compound & space group & functional & mean Bader charge (Sc) [e] & mean Bader charge (O) [e] & mean Bader charge (N) [e] \\
\hline
Sc2ON & C2/c & DFT-r2SCAN & 1.76 & -1.53 & -1.99 \\